## SrPt2O4 (P-1)
DFT (r2SCAN) results
states at Fermi level with spin-orbit coupling: 0.26 per eV per atom

## Zr4CoGe3 (Pm)
DFT (r2SCAN) results
elastic constant (C44): 113 GPa
elastic constant (C55): 76.8 GPa
elastic constant (C66): 63.2 GPa
elastic constant (C15): -5.9 GPa
elastic constant (C25): 7.9 GPa
elastic constant (C35): 6.5 GPa